DFT results

We ran PBEsol on the Cl adatom on the (111) surface of cubic Co (Fm-3m) (non-reconstructed (332) vicinal, 11.3 Å terraces separated by close-packed type-B steps with triangular microfacets, Cl occupying fcc step sites 7.3 Å apart along the step, each binding 2 Co on the step edge and 1 in the terrace) (remark: not checked against measurements) and found that its energy relative to the most stable terrace site is -0.28 eV. When Tc on C's site in C (Fd-3m) (charge +1, spin 1, about Td symmetry, nucleus: C with 4 C at 1.54 to 1.56 Å, 2.96 Å from the atom with the most spin, mean of 12 alike) is calculated with r2SCAN on HSE06 geometries, the spin density integrated over the atom's Voronoi cell is -0.001 electrons. We ran LAK on r2SCAN geometries on an O atom (bonded to 1 Ga and 2 Zn; 2.71 Å from the defect) at an O vacancy with one H 3.9 Å away (charge -1; as H on metal; the missing O was bonded to 3 Ga; the metals nearest to the vacant site are Ga at 1.3 Å, Ga at 1.5 Å, Zn at 1.8 Å, Zn at 3.2 Å and Zn at 3.3 Å) in amorphous Ga-Zn-O with Ga:Zn = 1:1 (remark: such values missed their lab check; a learned potential made the glass; metals trap two of the electrons) and found that its NQCC C_Q for ¹⁷O is 4.49 MHz. When the band of the O-H stretch of OH bonded to Hf and In (mixed with the O-H stretch of OH bonded to Hf; one mode per cell) at the reacting site after the step Hf-O-H* + InMe3 → Hf-O-InMe2* + CH4 (earlier: HfCl4 binds at O-H and loses Cl as HCl, then H2O replaces the grafted group's Cl with OH, releasing HCl (three times)) on α-cristobalite SiO2(101) surface with 4.9 single silanol groups per nm² (simulation cell of 1.6 nm²) is calculated with PBEsol (remark: the product may have lower forms), the average length of the bonds undergoing the stretching vibration is 0.969 angstrom. We ran optB88-vdW//rev-vdW-DF2 on the reaction SiH4* → SiH3* + H* on Si-terminated CoSi2(111) precovered with 2.7 Me-amd per nm² (1.49 nm² cell, Me-amd: N,N'-dimethylacetamidinate) (remark: the same calculation in rev-vdW-DF2 missed its lab check on clean surfaces' barriers; the layer has a lower arrangement that the search missed; counts from the reactant's rearranged layer) and found that its TS energy vs. gas-phase reactant is 0.47 eV. We ran r2SCAN+rVV10 on a tetragonal PbZr0.5Ti0.5O3(001) thin film (space group P4mm) with copper (001) top and bottom electrodes shorted together (16 cation planes thick, ending in (Zr,Ti)O2 below and PbO above, ordered alloy, fcc Cu strained to fit the film, single domain, polarized toward the top interface, planes counted from the interface that the polarization points away from) (remark: not checked against measurements) and found that its mean QTAIM charge of the cations in cation plane 7 is 2.46 e, its mean QTAIM charge of the cations in cation plane 8 is 1.40 e, its mean QTAIM charge of the cations in cation plane 9 is 2.46 e, its mean QTAIM charge of the cations in cation plane 10 is 1.40 e, its mean QTAIM charge of the cations in cation plane 11 is 2.46 e and its mean QTAIM charge of the cations in cation plane 12 is 1.40 e. When an O atom (of a hydroxyl; neighbours Ga at 2.12 Å (which has 5 O), In at 2.15 Å (5 O), In at 2.27 Å (6 O); H at 0.975 Å; 0.97 Å from the defect) at interstitial H (charge -1; as a hydroxyl; nearest metals In at 2.4 Å, Ga at 2.5 Å, In at 2.8 Å, In at 2.8 Å and In at 3.2 Å) in amorphous In-Ga-Zn-O (In:Ga:Zn = 2:1:1) is calculated with r2SCAN (remark: not checked against measurements; a learned potential made the glass; it may ionize in a larger cell; metals trap two of the electrons, and in HSE06 such forms are almost never as stable as charge +1; includes a lasting rearrangement of the glass; without the cell's charged background, about 0.2 eV higher per unit of positive charge; with the core hole its sign may differ), the O 1s binding energy shift in the initial-state approximation, relative to the O mean in the pristine film is 0.85 eV and the initial-state oxygen 1s core-electron binding energy minus that of the same atom without the defect is 0.72 eV. When a C atom (in C5H4; bonded to H and 2 C, and to Mo of the surface; one of 2 alike) of the adsorbed product of the step C5H5* → C5H4* + H* (earlier: Cp is adsorbed alone) on adsorbate-free Mo(110) (coverage 0.89 × 10¹⁴ cm⁻²) is calculated with RPBE ΔSCF on r2SCAN+rVV10 geometries (remark: not checked against measurements; the product may have lower forms), the core-level C 1s binding-energy shift (relative to C bonded to H and 2 C in gaseous CpH, C-C 1.35 to 1.46 Å, after adding the adsorbate-free surface's work function) is -1.18 eV. When a free-standing 3.11 nm thick (0001) film of Pt2Al3 (P-3m1) (30 atomic layers, both faces Al-terminated and cut 0.97 Å above the next Pt layer, 300 K, current along [1-100]) is calculated with r2SCAN (remark: not checked against measurements), the ballistic electrical conductance per unit transverse length is 19.1 G₀/nm, the ballistic conductance normalised to cross-sectional area is 0.476 ×10¹⁵ S/m², the ballistic conductance per unit area relative to bulk is 0.986 and the fraction of bulk conductivity at the same constant scattering time is 0.927. When the gas-phase dissociative ionization e⁻ + CoCp(py) → Co(py) + Cp⁺ + 2 e⁻ (py: pyridine) is calculated with PBE0-D3(BJ)//ωB97X-D3(BJ) (remark: not checked against measurements), the thermochemical threshold at 0 K is 11.77 eV. When 4H-SiC:Mg (P63mc, [Mg] = 1.3×10²¹ cm⁻³, 2.78% of C sites) (periodic array of neutral dopants, site beside 4 Si (quasi-cubic), at the undoped r2SCAN lattice, site symmetry 1, no spin-orbit coupling) is calculated with LAK on r2SCAN geometries (remark: not checked against measurements; another form is close in energy, and other methods may prefer it), the calculated mean energy of the third-lowest impurity band in the gap (above the valence band edge) is 3.07 eV, the calculated bottom of the third-lowest impurity band in the gap (above the valence band edge) is 2.82 eV, the calculated top of the third-lowest impurity band in the gap (above the valence band edge) is 3.35 eV, the filling of the third-lowest impurity band in the gap is 0.0 %, the share on Mg of the third-lowest impurity band in the gap is 6.0 % and the share on Mg's neighbors of the third-lowest impurity band in the gap is 43 %. We ran r2SCAN on an In atom (bonded to 5 O; 3.41 Å from the defect) at interstitial H (charge +1; as a hydroxyl; nearest metals Ga at 2.4 Å, In at 2.7 Å, Ga at 3.0 Å, Zn at 3.1 Å and Ga at 3.4 Å) in amorphous In-Ga-Zn oxide (In:Ga:Zn = 1:4:1) (remark: not checked against measurements; a learned potential made the glass; without the cell's charged background, about 0.2 eV higher per unit of positive charge; with the core hole its sign may differ) and found that its In 1s binding energy shift in the initial-state approximation, relative to the In mean in the pristine film is -0.15 eV and its initial-state indium 1s core-electron binding energy minus that of the same atom without the defect is 0.18 eV. When an extra Ga atom in amorphous La2Si2O7 (charge +2, Fermi level at mid-gap, mean over cells' lowest sites) is calculated with r2SCAN+rVV10 on r2SCAN geometries (remark: not checked against measurements; a learned potential made the glass), the dissolution energy relative to bulk Ga is 0.31 eV and the solution energy relative to an isolated Ga atom is -2.72 eV. We ran r2SCAN+rVV10 on one Nb atom on free-standing single-layer h-BN with an SW (55-77) defect (adatom site after deposition from below) (remark: this method missed its lab check; the atom heals the defect) and found that its z − z_mid, with z_mid the mid-plane of the sheet is -1.79 angstrom. We ran HSE06 on a Si-on-Hf antisite defect neighboring a substitutional Al impurity at the Si site in tetragonal HfSiO4 (I41/amd) (charge 0, spin 1/2, about C1 symmetry, nucleus: O with 1 Si at 1.78 Å and 1 Al at 1.87 Å, with the most spin) (remark: a lower, rearranged state exists) and found that its isotropic part of the ¹⁷O hyperfine tensor is -85.9 MHz, its anisotropic ¹⁷O hyperfine coupling constant b (A∥ = a + 2b) is -84.6 MHz, its ¹⁷O NQCC is 9.88 MHz, its η_EFG is 0.50, its spin density integrated over the atom's Voronoi cell is 0.524 electrons and its s-projected spin magnetization within the atom's PAW sphere is 0.014 electrons. When a C atom (bonded to 3 H and Al; one of 2 alike) of intact adsorbed AlMe3 on pristine (101) facet of anatase TiO2 (coverage 0.86 × 10¹⁴ cm⁻²) is calculated with r2SCAN ΔSCF on r2SCAN+rVV10 geometries (remark: not checked against measurements), the C 1s binding energy shift relative to C bonded to 3 H and Al in gas-phase trimethylaluminum is -1.45 eV, the initial-state C 1s CLS (ref.: C bonded to 3 H and Al in gas-phase TMA, AlMe3) is -0.29 eV and the C 1s CLS final-state contribution (ref. C bonded to 3 H and Al, gaseous TMA) is -1.16 eV. When the [TeO2F(OH)]²⁻ anion in water (sawhorse geometry, spin singlet) is calculated with B3LYP-D4/C-PCM with 12 explicit outer waters, the average bond distance r(Te–F) is 2.430 angstrom, the Te–oxo bond length (avg.) is 1.889 angstrom, the average tellurium–hydroxide bond distance is 2.041 angstrom, the number of solute–outer water hydrogen bonds with the solute as donor is 1 and the number of H-bonds accepted from outer-shell waters is 9. When an N vacancy near the interface of a SiO2 layer on top of Si3N4 (3-coordinated site (all Si) in amorphous SiO2, 1.1 Å away from interface 1) is calculated with HSE06 (remark: one site in one model; the defect moves or rebonds away from this site; its rebonding leaves an atom further out short of a bond; not converged with the cell's size; this method missed its lab check), the effective correlation energy U_eff at charge state 0 is 0.97 eV. We ran HISS on an O vacancy with added 2 F near the interface of SiO2 on 4H-SiC(11-20) (0.6 Å into the amorphous SiO2 from interface 1) (remark: one site in one model; one charge is only metastable; includes a wider rearrangement of the stack; its rebonding leaves an atom further out short of a bond; the same calculation in HSE06 missed its lab check) and found that its ε(+1/0) − E_VBM, 4H-SiC is -0.38 eV. When Re solute in tetragonal Al3Ti (I4/mmm) (chemical-potential range limited by precipitation of the pure elements or by vacancies forming spontaneously, without other compounds as competing phases) is calculated with PBEsol on r2SCAN geometries (remark: the same calculation in r2SCAN missed its lab check; this route is in doubt), the equilibrium activation energy Q for diffusion via Al vacancies in the Ti-rich limit, measured from its lowest-energy site is 2.75 eV and the equilibrium activation energy for diffusion by the Al vacancy mechanism, relative to its most stable site (Al-rich limit) is 5.31 eV. When the band of the bend of SiH bonded to three Si (8 modes per cell) at the reacting site after the step SnCl4(g) → SnCl3* + Cl* (at two bonded surface atoms (bare Si and bare Si)) on (110)-oriented silicon with hydrogen surface termination outside the reaction site (simulation cell of 1.3 nm²) is calculated with rev-vdW-DF2 (remark: not checked against measurements; the product may have lower forms), the IR band intensity per simulation cell (electric field along the surface normal) is 3.0 km/mol. We ran r2SCAN on a substitutional Mg impurity at the In site neighboring a substitutional Ge impurity at the In site in bixbyite In2O3 (Q = 0 e, one In site with CN = 6, d(In–O) = 2.18 Å, the other with CN = 6, d(In–O) = 2.13–2.23 Å) and found that its mean Bader charge per atom for 2 O atoms lying 3.4 Å from the defect center is -1.28 e, its net Bader charge of one oxygen atom located 3.6 Å from the centre of the defect is -1.34 e, its net Bader charge of one indium atom located 3.9 Å from the centre of the defect is 1.94 e and its net Bader charge of one indium atom located 4.5 Å from the centre of the defect is 1.93 e. We ran RPBE//rev-vdW-DF2 on CH3CH(CH3)OH on EtCp-precovered Ir(111) (1.9 EtCp/nm²) (A = 1.61 nm²) (remark: the same calculation in rev-vdW-DF2 missed its lab check on clean surfaces) and found that its Ead (negative = bound) is 0.06 eV. We ran optB88-vdW//rev-vdW-DF2 on SiCl2N(CH3)2* dissociation into SiClN(CH3)2* + Cl* on ScSi(010) (Sc/Si termination, c < a < b setting) (remark: the same calculation in rev-vdW-DF2 missed its lab check; the saddle has no imaginary mode on a rigid slab) and found that its Ea from the adsorbed reactant is 0.00 eV.